## aqueous [FeBr(H2O)5]²⁺ ion, high-spin octahedral, S = 5/2
ωB97M-V/SMD//B3LYP-D4 with no outer waters results
Wiberg bond order from Fe to Br: 0.69
lowest Wiberg bond order from Fe to water: 0.18
highest Wiberg bond order from Fe to water: 0.24